Compound	Space group	System	Method	Remark	Result
TiRhAs	F-43m	-	PBEsol+DMFT	-	max. long-lived d moment (PM state) 0.006 μ_B; max. instantaneous d moment 1.556 μ_B
cobalt monoboride	Pnma, #62	-	PBEsol+DMFT	-	max. long-lived d moment (PM state) 0.080 μ_B; max. instantaneous d moment 1.404 μ_B; quasiparticle mass enhancement 1.286
TiNbMoAl	P4mm	-	PBEsol+DMFT	-	max. long-lived d moment (PM state) 0.102 μ_B; max. instantaneous d moment 1.746 μ_B; quasiparticle mass enhancement 1.105
VPtAl	F$\bar{4}$3m, #216	-	PBEsol+DMFT	-	max. long-lived d moment (PM state) 0.088 μ_B; max. instantaneous d moment 1.958 μ_B
LaRu$_{2}$Si$_{2}$N	I4/mmm, #139	-	PBEsol+DMFT	-	max. long-lived d moment (PM state) 0.043 μ_B; max. instantaneous d moment 1.419 μ_B; quasiparticle mass enhancement 1.109
YCuO$_{3}$	R$\bar{3}$c, #167	-	PBEsol+DMFT	-	max. long-lived d moment (PM state) 0.127 μ_B; max. instantaneous d moment 0.950 μ_B; quasiparticle mass enhancement 1.338
Ta$_{3}$Ni	Pm$\bar{3}$n, #223	-	PBEsol+DMFT	-	max. long-lived d moment (PM state) 0.068 μ_B; max. instantaneous d moment 1.092 μ_B; quasiparticle mass enhancement 1.075
Fe$_{2}$Co	I4/mmm, #139	under 4 GPa pressure	PBEsol+DMFT	-	max. long-lived d moment (PM state) 2.067 μ_B; max. instantaneous d moment 2.494 μ_B
Fe2Co3Ge	P-3m1	-	PBEsol+DMFT	-	max. long-lived d moment (PM state) 2.580 μ_B; max. instantaneous d moment 2.781 μ_B
ordered Ta$_{1.5}$Nb$_{0.5}$Mo	P4/mmm, #123	-	PBEsol+DMFT	-	max. long-lived d moment (PM state) 0.145 μ_B; max. instantaneous d moment 1.740 μ_B; quasiparticle mass enhancement 1.067
SnFe$_{3}$Ge$_{2}$	P6/mmm, #191	uniaxially strained by -0.5% along [11$\bar{2}$0]	PBEsol+DMFT	-	max. long-lived d moment (PM state) 1.233 μ_B; max. instantaneous d moment 2.029 μ_B; quasiparticle mass enhancement 2.927
Fe2CoNiPd4P4	I-42m	-	PBEsol+DMFT	-	max. long-lived d moment (PM state) 0.158 μ_B; max. instantaneous d moment 1.667 μ_B; quasiparticle mass enhancement 1.216
FeMn$_{4}$	I4/m, #87	-	PBEsol+DMFT	-	max. long-lived d moment (PM state) 0.715 μ_B; max. instantaneous d moment 2.162 μ_B; quasiparticle mass enhancement 1.887
CsCuO2	Cmcm	-	PBEsol+DMFT	-	max. long-lived d moment (PM state) 0.018 μ_B; max. instantaneous d moment 0.825 μ_B
TaPd$_{2}$Al	P4/mmm, #123	-	PBEsol+DMFT	-	max. long-lived d moment (PM state) 0.000 μ_B; max. instantaneous d moment 0.747 μ_B; quasiparticle mass enhancement 1.011
NiSiP$_{2}$	C2, #5	-	PBEsol+DMFT	-	max. long-lived d moment (PM state) 0.085 μ_B; max. instantaneous d moment 1.020 μ_B; quasiparticle mass enhancement 1.234
pyrophanite (TiMnO3)	R-3	-	PBEsol+DMFT	not the ground state	max. long-lived d moment (PM state) 4.807 μ_B; max. instantaneous d moment 4.827 μ_B
HgMn$_{4}$S$_{2}$Te$_{3}$	R3m, #160	-	PBEsol+DMFT	not the ground state	max. long-lived d moment (PM state) 4.838 μ_B; max. instantaneous d moment 4.855 μ_B
Hf$_{2}$NbC$_{2}$	R$\bar{3}$m, #166	-	PBEsol+DMFT	-	max. long-lived d moment (PM state) 0.068 μ_B; max. instantaneous d moment 1.659 μ_B; quasiparticle mass enhancement 1.017
MgZrIrNi	F$\bar{4}$3m, #216	-	PBEsol+DMFT	-	max. long-lived d moment (PM state) 0.102 μ_B; max. instantaneous d moment 0.994 μ_B; quasiparticle mass enhancement 1.174
Co$_{2}$Sn$_{2}$Si	P$\bar{3}$m1, #164	-	PBEsol+DMFT	-	max. long-lived d moment (PM state) 0.120 μ_B; max. instantaneous d moment 1.347 μ_B; quasiparticle mass enhancement 1.257
CaPdNiP2	I-4m2	+2.4% uniaxial strain along [001]	PBEsol+DMFT	-	max. long-lived d moment (PM state) 0.113 μ_B; max. instantaneous d moment 0.976 μ_B; quasiparticle mass enhancement 1.260
Y$_{6}$CrIn$_{2}$N$_{3}$	C2/m, #12	-	PBEsol+DMFT	-	max. long-lived d moment (PM state) 4.638 μ_B; max. instantaneous d moment 4.684 μ_B
MnTaGaC	P-3m1	-	PBEsol+DMFT	-	max. long-lived d moment (PM state) 1.898 μ_B; max. instantaneous d moment 2.587 μ_B